Computed values

Q: What does r²SCAN give for Al₂NP [P3m1] (-0.8% biaxial strain in the (11-20) plane)?
A: The theoretical band gap is 0.00 eV.

Q: What does PBEsol give for Pd₂HfMg [Fm3̄m] (+3% biaxial strain in the (111) plane) (remark: without LO-TO splitting)?
A: The top optical phonon is 282 cm-1.

Task: estimate the PBEsol result for Ga₂MgSe₃Te [P1].
Answer: theoretical band gap 1.62 eV

Task: estimate the r²SCAN result for scandium(III) sulfide (Sc₂S₃) [P2₁/m].
Answer: static permittivity 16.2

Task: estimate the r²SCAN result for ZnHg₃S₂Te₂ [Pmm2] (-1.2% biaxial strain in the (001) plane).
Answer: lattice constant a 4.255 Å, lattice constant b 4.316 Å, lattice constant c 12.42 Å, density 7.179 g/cm³, mean distance to the nearest neighbour 2.603 Å and shortest distance from S to its first shell of neighbours 2.420 Å

Q: What does MACE-MPA-0 (machine-learned potential) give for Ni₇Mn [Fm3̄m] (-0.75% biaxial strain in the (001) plane)?
A: The energy relative to the unstrained cell is 1.057 meV/atom and the mean in-plane stress, positive in tension is -2.061 GPa.

Q: What does PBEsol give for Cu₂Zn₃V [P4/mmm]?
A: The resistivity times mean free path, ρλ (in the basal plane) is 8.321 10⁻¹⁶ Ω m², the resistivity times mean free path, ρλ (along c) is 12.75 10⁻¹⁶ Ω m², the Poisson's ratio (Hill average) is 0.329, the longitudinal speed of sound in a polycrystal is 5.168 km/s, the transverse speed of sound in a polycrystal is 2.607 km/s and the elastic Debye temperature is 374.5 K.

Q: What does PET-OMAD-S (machine-learned potential) give for Sr2Ag2Al [Immm]?
A: The energy of formation is -0.27 eV/atom.